DFT results

[r2SCAN+rVV10] monolayer GaS on ZrTe2: work of adhesion W_adh for rigid separation = 0.218 J m-2, interfacial separation d_int = 3.583 angstrom, WF of the contact = 5.030 eV, vacuum level with the sheet relative to that without it = -0.087 eV
[r²SCAN] Gd3Si5 in contact with SiGe (100): energy per unit interface area = 0.70 J m-2
[r2SCAN+rVV10] PdSe2 monolayer on a Pb (100) electrode: work of adhesion W_adh for rigid separation = 0.477 J m-2, interfacial separation d_int = 2.801 angstrom, WF of the contact = 3.991 eV, vacuum level with the sheet relative to that without it = 0.557 eV
[r2SCAN+rVV10] Au (111) [Fm-3m] with a ScAlN2 (100) [Pmc2_1] overlayer (remark: carriers leaked into the film; an idealized interface; this method failed its lab check): static (relaxed-ion) inverse interfacial capacitance = -0.2 m²/F, relaxed-ion EOT penalty = -0.1 angstrom
[r2SCAN with HSE06 band edges] HfSn on AlGaN2(10-10) (remark: this method failed its lab check): electron Schottky barrier = 1.51 eV, hole Schottky barrier = 2.68 eV
[r²SCAN] largely disordered Ba3Hf/a-HfO2, interfacial oxygen 4.5 nm⁻² (remark: a learned potential made the glass; this method failed its lab check): effective work function (EWF) = 3.519 eV
[r2SCAN+rVV10] PtTe (0001) [R-3m] with a Cu2SnTe3 (010) [Imm2] overlayer: work of separation = 0.33 J m-2, minimum distance across the interface d_min = 3.27 angstrom, contact potential difference V_CPD = -0.21 eV
[r²SCAN] Ni in contact with ZnO (000-1): energy per unit interface area = 1.72 J m-2
[r2SCAN+rVV10 with HSE06 band edges] P-4m2 InGaP2(001) [zincblende (100)] on F-43m GaP(100), fit 2 (remark: not checked against measurements): valence band offset of InGaP2 with respect to GaP = 0.11 eV, conduction band offset of InGaP2 with respect to GaP = -0.32 eV
[r2SCAN+rVV10] Zr (0001) deposited on Sr-terminated orthorhombic perovskite-type SrZrO3 (010): equilibrium interface separation deq = 2.53 angstrom
[r²SCAN] RhSn in contact with 3C-SiC (110): energy per unit interface area = 1.46 J m-2
[r2SCAN with HSE06 band edges] Sb in contact with AlGaN2 (000-1) (remark: this method failed its lab check): electron Schottky barrier = 1.56 eV, hole Schottky barrier = 2.62 eV